Calculated properties

Calculations on AuBaGe [P63/mmc] with r2SCAN meta-GGA (remark: the magnetic order is undecided) yield a total magnetic moment per atom of 0.0 μB/atom. With r2SCAN meta-GGA, we obtain for ceria (CeO2) a B_0 of 192 GPa. Measurements on CeO2 (Fm-3m) find a bulk modulus of 220 GPa (fluorite). Calculations on Sn2TiO4 [P42/mbc] with the study of doping limits (r2SCAN, against HSE06's band edges) yield an E_F − E_V at the p-type doping limit of 0.23 eV. Calculations on the Sr–O complex in Ga32In4N36 with HSE06 with charge correction, and PBE+U band edges corrected to HSE06 yield a defect energy level relative to the valence band maximum of 0.5499 eV and an emitted photon energy hν of 1.79 eV. Calculations on TlBiW2O8 [C2/c] with r2SCAN meta-GGA yield a total magnetic moment per atom of 0.0 μB/atom. Calculations on Pd on Rh(100) (substrate temperature 330 K, deposition rate 0.05 ML/s) with PBE barriers and bonds in kinetic Monte Carlo yield a log10 island density (cm^-2) of 13.15 and a fraction of the seed layer still exposed at 1 ML of 21.9 %. Calculations on TaLaO2F4 [I4/m] with a fit to the RPA's screening (on r2SCAN's bands) yield an inverse screening length μ of 1.36 Å⁻¹. Calculations on the (0001) Cu2ThCaSi2 surface [P-3m1] with r2SCAN meta-GGA yield a surface energy σ of 1.2 J m⁻². With DFT (PBE), we obtain for the C-doped W Σ3(112) grain boundary a specific grain-boundary energy of -0.367 J m⁻², an E_seg (weakest-bound solute) of -1.65 eV and a grain boundary excess volume per unit area of 0.306 Å. With VASP (PBE+U), we obtain for Mg in Al24Ga12N36 a defect energy level relative to the valence band maximum of 0.5892 eV, an energy barrier for hole capture of 0.0104 eV, a log10(c_p) of -4.40 cm³/s and a temperature of the DLTS peak maximum of 233 K. Calculations on Ba2Sc4Cu11 [P-3m1] with r2SCAN meta-GGA yield a crystal density of 5.24 g/cc, a decomposition energy ΔE_d (compound minus competing phases) of 73 meV/atom, an E_coh per atom of 3.84 eV atom⁻¹ and a N(E_F) of 0.67 per eV per atom. Calculations on GaIn3PAs3 on Ga2AsSb at −1% strain, cation first with VASP (LAK) (remark: positive if it keeps its carrier in the second material) yield a valence band offset of 0.505 eV and an offset between the conduction band minima of -0.0687 eV. With VASP (PBE, initial state), we obtain for the +2%-strained H3C–Si(NH)–Si–H dimer configuration a Si 2p chemical shift for the right-hand atom of -0.17 eV. Calculations on STF-type SiGeO4 at 320 K and 2 bar with PBE-D3(BJ) yield an E_rel (referenced to the quartz form) of 17.8 kJ/mol per T. Calculations on the (3 3 1) InZrPt2 surface [Fm-3m] with r2SCAN meta-GGA yield a surface energy σ of 1.3 J m⁻². Calculations on the (0001) surface of CsPa3As4 [R-3m] with DFT (PBE) yield a surface energy σ of 0.3 J m⁻². Calculations on magnesium monoiodide [P-3m1] with DD-RSH-CAM with spin-orbit coupling yield an offset of the lowest direct gap above the band gap calculated with DD-RSH-CAM of 0.46 eV. With r2SCAN, with faces that a learned potential relaxed and DFT didn't, we obtain for rosiaite-type calcium metaantimonate a formation energy of a 5 nm nanoparticle from MLIP-relaxed slabs (no DFT relaxation) of -1.936 eV atom⁻¹. Calculations on h-BN [P63/mmc] with r2SCAN+D4 yield a crystal density of 2.31 g/cc and a decomposition energy ΔE_d (compound minus competing phases) of -1248 meV/atom. In the lab, BN (P63/mmc) shows a density of 2.18 g/cm³ (hexagonal (h-BN)). With r2SCAN meta-GGA, we obtain for PaRu3Be [Pm-3m] (no spin) a crystal density of 12.14 g/cc, an E_coh per atom of 6.17 eV atom⁻¹ and a N(E_F) of 0.522 per eV per atom. Calculations on Ni4MnAs2 [P-421m] with r2SCAN meta-GGA yield a largest local moment of 4.09 μB, a μ_0M_s of 0.00 T, a magnitude of the spin polarisation of the Fermi-level density of states of 0.0 % and a ferromagnetic stabilization energy relative to the lowest competing magnetic order of -12 meV per magnetic atom. Calculations on the defect in Si with 1 extra C and 1 extra Si (q = +2, structure 393008) with our DFT code (PBEsol) yield an energy relative to the starting structure of 0.11 eV. With VASP (PBE, initial state), we obtain for the H–Si(NH)–O–Si–F dimer under a strain of +0.5% a N 1s binding energy shift of -0.45 eV and a Si 2p chemical shift for the right-hand atom of 1.08 eV. Calculations on the (1 1 1) Ir2LaB2 surface [Fddd] with PET-MAD, on a structure that it relaxed and DFT didn't yield a ΔE_ads of C* (MLFF energy, MLFF-optimised geometry) of 1.94 eV.